DFT results

compound & case & functional & remark & result \\
\hline
isolated slab with 6 metal-atom layers built from bulk ferroelectric Pca21 Hf$_{0.5}$Zr$_{0.5}$O$_{2}$ in the (010) orientation & polar axis c, Hf and Zr in alternate planes, 2×1 cell, bare, doped with 2 N for O and 1 O vacancy per 53 Å² cell, dopants in the second cation layer & r2SCAN+rVV10 & not checked against measurements; the k-mesh can miss a band edge & ionisation energy (face near the dopants) 7.74 eV; ionisation energy (far face) 8.08 eV; electron affinity (face near the dopants) 4.22 eV; electron affinity (far face) 4.56 eV; calculated band gap (counting any surface states) 3.52 eV \\
free-standing ($\bar{1}$11) slab of monoclinic (P21/c) ZrO$_{2}$ with 6 cation layers & clean, 1 Ce-for-Zr substitution per surface cell of 44 Å², dopants in the middle layers & one-shot HSE06 on r2SCAN+rVV10 orbitals and geometries & not checked against measurements; the k-mesh can miss a band edge & ionisation energy (face with the higher vacuum level) 7.58 eV; ionisation energy (face with the lower vacuum level) 7.52 eV; electron affinity (face with the higher vacuum level) 3.01 eV; electron affinity (face with the lower vacuum level) 2.96 eV; calculated band gap (counting any surface states) 4.57 eV \\
free-standing (101) slab of tetragonal (P42/nmc) ZrO$_{2}$ with 6 cation layers & indexed on a 3.6 × 3.6 × 5.2 Å cell, bare, doped with 1 Nb for Zr and 1 N for O per 45 Å² cell, dopants in the middle layers & r2SCAN+rVV10 & not checked against measurements; the k-mesh can miss a band edge & ionisation energy (face with the higher vacuum level) 7.13 eV; ionisation energy (face with the lower vacuum level) 7.06 eV; electron affinity (face with the higher vacuum level) 3.46 eV; electron affinity (face with the lower vacuum level) 3.39 eV; calculated band gap (counting any surface states) 3.67 eV \\
slab model of the antipolar orthorhombic Pbca HfO$_{2}$ (100) surface (free-standing, 6 cation layers) & planes indexed in a 10.0 × 5.2 × 5.0 Å lattice, strained by -3% along both in-plane axes, bare surfaces & one-shot HSE06 on r2SCAN+rVV10 orbitals and geometries & this method missed its lab check; it may have no barrier to the lower form; only metastable; the k-mesh can miss a band edge & ionisation energy (from the bulk band edge, face with the higher vacuum level) 9.09 eV; ionisation energy (from the bulk band edge, face with the lower vacuum level) 9.04 eV \\
free-standing ($\bar{1}$11) slab of monoclinic (P21/c) ZrO$_{2}$ with 6 cation layers & bare, outermost cation layer doped with 1 Al on Zr and 1 F on O sites per 44 Å² cell & one-shot HSE06 on r2SCAN+rVV10 orbitals and geometries & not checked against measurements; the k-mesh can miss a band edge & ionisation energy (face near the dopants) 7.61 eV; ionisation energy (far face) 7.59 eV; electron affinity (face near the dopants) 2.49 eV; electron affinity (far face) 2.48 eV; calculated band gap (counting any surface states) 5.11 eV \\
isolated slab with 6 metal-atom layers built from bulk ferroelectric Pca21 ZrO$_{2}$ in the (100) orientation & c as the polar axis, adsorbate-free 1×2 supercell of area 51 Å² containing 1 Mg_Zr and 1 V_O, dopants in the first cation layer from the surface & one-shot HSE06 on r2SCAN+rVV10 orbitals and geometries & not checked against measurements; the doped film is only metastable; the k-mesh can miss a band edge & ionisation energy (face near the dopants) 8.31 eV; ionisation energy (far face) 8.31 eV; electron affinity (face near the dopants) 3.12 eV; electron affinity (far face) 3.12 eV; calculated band gap (counting any surface states) 5.19 eV \\
free-standing TiO$_{2}$(110) thin film (rutile, P42/mnm, 6 cation layers) & 2×1 cell, bare, doped with 1 N for O and 1 F for O per 38 Å² cell, dopants in the middle layers & one-shot HSE06 on r2SCAN+rVV10 orbitals and geometries & not checked against measurements; the k-mesh can miss a band edge & ionisation energy (face with the higher vacuum level) 8.17 eV; ionisation energy (face with the lower vacuum level) 8.04 eV \\
nonpolar o-phase (Pbcn) ZrO$_{2}$ (010) film with 6 layers of metal ions and vacuum on both sides & hkl relative to a 5.0 Å × 5.6 Å × 5.2 Å cell, unpassivated & r2SCAN+rVV10 & not checked against measurements; the Pbcn crystal isn't quite a minimum; it may have no barrier to the lower form; only metastable; the k-mesh can miss a band edge & ionisation energy (mean of both faces) 4.52 eV; electron affinity (mean of both faces) 1.32 eV; calculated band gap (counting any surface states) 3.20 eV \\